Simulation summary

formula; space group; theory; cell volume per atom [Å^3/atom]
Ca₂TaPt₄Si₃; P-4m2, no. 115; hybrid DFT (HSE06); 17.9